Calculated properties

Task: estimate the r²SCAN result for Mg2Li [P63/mmc] (-2% uniaxial strain along [0001]) (remark: doubtful).
Answer: density of states within about 0.2 eV of the Fermi level 0.362 states/eV per atom

Task: estimate the WC result for HfTiVN3 [P3m1] (-0.8% biaxial strain in the (10-10) plane).
Answer: density of states within about 0.2 eV of the Fermi level 0.492 states/eV per atom

Q: What does PBEsol give for CaCu5-type YCu5 [P6/mmm] (remark: doubtful: the average over energy may be far from the value at the Fermi level itself, and can even change the other way)?
A: The density of states within about 0.2 eV of the Fermi level is 0.555 states/eV per atom.

Q: What does PBE+D3(BJ) give for NiPtTe2 [R3m] (+0.75% biaxial strain in the (0001) plane)?
A: The density of states within about 0.2 eV of the Fermi level is 0.522 states/eV per atom, the mean Fermi velocity is 6.975 10⁵ m/s, the energy relative to the unstrained cell is 1.159 meV/atom and the mean in-plane stress, positive in tension is 1.194 GPa.

Task: estimate the rev-vdW-DF2 result for Mn3Te4 [R-3m].
Answer: density of states within about 0.2 eV of the Fermi level 0.900 states/eV per atom, spin polarisation near the Fermi level -0.46 % and largest spin moment on one atom 3.030 μB

Task: estimate the PBE result for NaLiCo2O4 [Pmm2] (remark: doubtful).
Answer: density of states within about 0.2 eV of the Fermi level 0.389 states/eV per atom

Task: estimate the PBE result for FeZr2B2 [P4/mbm] (+3.6% shear strain between [001] and [100]).
Answer: density of states within about 0.2 eV of the Fermi level 0.361 states/eV per atom, spin polarisation near the Fermi level 1.55 %, largest spin moment on one atom 0.487 μB, energy relative to the unstrained cell 8.304 meV/atom and shear stress 5.820 GPa

Q: What does revPBE give for Mo6TaTi [P4/mmm] (at 6 GPa)?
A: The density of states within about 0.2 eV of the Fermi level is 0.569 states/eV per atom.

Q: What does revPBE give for TaC [P63/mmc]?
A: The density of states within about 0.2 eV of the Fermi level is 0.444 states/eV per atom.

Q: What does PBE give for Sb2Se3 [Immm]?
A: The density of states within about 0.2 eV of the Fermi level is 0.586 states/eV per atom.

Task: estimate the revPBE result for Ir3V [Pm-3m] (on the lattice of VPt3).
Answer: density of states within about 0.2 eV of the Fermi level 0.635 states/eV per atom and mean Fermi velocity 4.225 10⁵ m/s

Task: estimate the rev-vdW-DF2 result for PtNbSe2Te2 [P2/m].
Answer: density of states within about 0.2 eV of the Fermi level 0.708 states/eV per atom